Computed values

When C<sub>11</sub>H<sub>12</sub>N<sub>4</sub>O [No. 2] is calculated with r²SCAN+rVV10 shifted to the HSE06 gap, the threshold energy for direct absorption of 1 per micrometer is 4.16 eV, the calculated blueshift of the absorption onset from the bandgap is 0.06 eV, the threshold energy for direct absorption of 10 per micrometer is 4.28 eV, the linear absorption coefficient (direct transitions, 589 nm) is 0.00 per μm and the limiting efficiency of a 0.5-micrometre-thick solar cell based on the direct absorption spectrum is 0.0 %.
When the sodium cerium yttrium selenide Na<sub>3</sub>Ce<sub>2</sub>YSe<sub>6</sub> [No. 12] is calculated with r²SCAN+rVV10 shifted to the HSE06 gap, the threshold energy for direct absorption of 1 per micrometer is 3.13 eV, the calculated blueshift of the absorption onset from the bandgap is 0.27 eV, the threshold energy for direct absorption of 10 per micrometer is 5.07 eV, the linear absorption coefficient (direct transitions, 589 nm) is 0.00 per μm and the limiting efficiency of a 0.5-micrometre-thick solar cell based on the direct absorption spectrum is 2.3 %.
When Tl<sub>2</sub>MnCl<sub>3</sub>F [No. 71] is calculated with r²SCAN+U+rVV10 shifted to the HSE06 gap, the threshold energy for direct absorption of 1 per micrometer is 3.73 eV, the calculated blueshift of the absorption onset from the bandgap is 0.30 eV, the threshold energy for direct absorption of 10 per micrometer is 4.73 eV, the linear absorption coefficient (direct transitions, 589 nm) is 0.00 per μm and the limiting efficiency of a 0.5-micrometre-thick solar cell based on the direct absorption spectrum is 0.8 %.
When Fr<sub>3</sub>IBr<sub>2</sub> [No. 164] is calculated with r²SCAN+rVV10 shifted to the HSE06 gap, the threshold energy for direct absorption of 1 per micrometer is 4.63 eV, the calculated blueshift of the absorption onset from the bandgap is 0.07 eV, the threshold energy for direct absorption of 10 per micrometer is 5.55 eV, the linear absorption coefficient (direct transitions, 589 nm) is 0.00 per μm and the limiting efficiency of a 0.5-micrometre-thick solar cell based on the direct absorption spectrum is 0.0 %.